DFT results

Na<sub>2</sub>PO<sub>8</sub>Cl (P3) (-3% [0001] uniaxial strain) was studied in MACE-MPA-0 (machine-learned potential), where its mean atomic volume equals 24.6 A^3/atom. Within r²SCAN, NaLiSe<sub>2</sub> (P6<sub>3</sub>/mmc) (at the lattice parameters of NaLiS<sub>2</sub>) is found to have an average electron effective mass of 0.48 m_0. Within SevenNet-l3i5 (machine-learned potential), Ti<sub>2</sub>Rh<sub>5</sub>Cu<sub>2</sub>Al<sub>5</sub> (P4mm) is found to have a wavenumber of the lowest-lying optical phonon at the Brillouin zone centre (negative if imaginary) of 43.91 cm-1. Within LDA, VMo<sub>3</sub>P<sub>4</sub> (Pmm2) (+3% [001] uniaxial strain) is found to have a density of states within about 0.2 eV of the Fermi energy of 0.576 states/eV per atom. Within PBE, VWO<sub>5</sub> (Pmc2<sub>1</sub>) is found to have a calculated band-gap energy of 0.00 eV. L21 LaAg<sub>2</sub>In ((110) biaxial strain, ε = +1.5%) was studied in LAK, where its density of states within about 0.2 eV of the Fermi energy equals 0.342 states/eV per atom and its average Fermi velocity equals 6.526 10⁵ m/s. Within LDA (VWN), PdReSe4 (P3m1) (at 0.5 GPa) is found to have a calculated band-gap energy of 0.00 eV. Within PET-OMat-S (machine-learned potential), Al<sub>5</sub>P<sub>4</sub>As (I-4) is found to have an isotropic shear modulus μ (Hill approximation) of 45.43 GPa, a Young's modulus E in the Hill approximation of 114.5 GPa, a c<sub>11</sub> of 131.3 GPa, a c<sub>12</sub> of 49.10 GPa, a c<sub>13</sub> of 58.74 GPa and a c<sub>33</sub> of 121.4 GPa. Within PBEsol, SrMgMn<sub>2</sub>O<sub>5</sub> (Pmmm) (remark: not the ground state) is found to have a density of 4.861 g/cm^3, an average nearest-neighbor distance of 2.015 Å, an a of 3.594 Å, a b lattice parameter of 5.348 Å, a c-axis lattice parameter of 5.363 Å and a mean Mg-site bond distance (CN = 10) of 2.588 Å. Within PBEsol, WMoO<sub>6</sub> (P2<sub>1</sub>) (+0.75% [100] uniaxial strain) (remark: doubtful: the cells may differ in a second way, such as a distortion that only some of them made, so their differences needn't come from the stated change) is found to have an average electron effective mass of 0.45 m_0. MgSb2O6 (P42/mnm) was studied in SCAN, where its m<sub>h</sub>* (harmonic average over directions) equals 1.502 m_0. Within r²SCAN, Ga<sub>3</sub>NPAs (P3m1) is found to have a mean atomic volume of 18.0 A^3/atom. Within PBE, CuGaSSe (P3m1) ((11-20) biaxial strain, ε = +1%) is found to have an a of 3.957 Å, a c-axis lattice parameter of 6.476 Å, a density of 4.667 g/cm^3, an average nearest-neighbor distance of 2.366 Å, a shortest center-to-vertex distance in the Ga coordination polyhedron of 2.395 Å and a maximum distance from Ga to its first-shell neighbors of 2.493 Å. GeSiO<sub>4</sub> (Cmmm) was studied in MACE-MPA-0 (machine-learned potential), where its wavenumber of the lowest-lying optical phonon at the Brillouin zone centre (negative if imaginary) equals 192.3 cm-1. Within PBE, PbSnO<sub>2</sub>Se (P4/mmm) is found to have a mean atomic volume of 18.9 A^3/atom. ZrTeSe (P3m1) was studied in PBE+D3(BJ), where its density of states within about 0.2 eV of the Fermi energy equals 0.257 states/eV per atom and its average Fermi velocity equals 4.282 10⁵ m/s. AuScF<sub>4</sub> (R-3m) was studied in revPBE, where its mean atomic volume equals 14.6 A^3/atom. NaLiBi<sub>2</sub>Hf<sub>4</sub>O<sub>12</sub> (Pm) was studied in PBEsol, where its average electron effective mass equals 0.87 m_0. Na<sub>5</sub>LiS<sub>6</sub> (Amm2) was studied in PBE, where its a equals 5.359 Å, its b lattice parameter equals 13.08 Å, its c-axis lattice parameter equals 7.526 Å, its density equals 1.978 g/cm^3, its average nearest-neighbor distance equals 2.494 Å and its shortest center-to-vertex distance in the Na coordination polyhedron equals 2.862 Å. Cr<sub>4</sub>ZnSiC<sub>2</sub> (P-6m2) was studied in LDA, where its density of states within about 0.2 eV of the Fermi energy equals 0.689 states/eV per atom. orthorhombic perovskite strontium stannate (Pnma) (-1% [010] uniaxial strain) was studied in r²SCAN, where its calculated band-gap energy equals 2.34 eV. When unstrained SrSnO3 (perovskite, Pnma) is measured, the optical gap is 4.06 eV. cubic tantalum carbide was studied in SevenNet-l3i5 (machine-learned potential) (remark: without LO-TO splitting), where its highest optical phonon frequency at Γ equals 495 cm-1. CaAs2O6 (P-31m) was studied in PBE, where its isotropic shear modulus μ (Hill approximation) equals 63.36 GPa, its Young's modulus E in the Hill approximation equals 160.8 GPa, its c<sub>11</sub> equals 285.1 GPa, its c<sub>12</sub> equals 109.6 GPa and its c<sub>13</sub> equals 50.44 GPa. Within GFN1-xTB (tight binding), CoNi3Si4 (Pm) (+3% biaxial strain in the (010) plane) is found to have an elastic strain energy of 7.985 meV per atom and an average in-plane stress (tensile positive) of 3.272 GPa.